Computed values

NiCo2Pt (#123) | DFT (r2SCAN) | lowest ω_opt(Γ) (< 0 if imaginary) 130.9 cm⁻¹
In2Si2O7 (#12) | DFT-PBEsol | K_0 162 GPa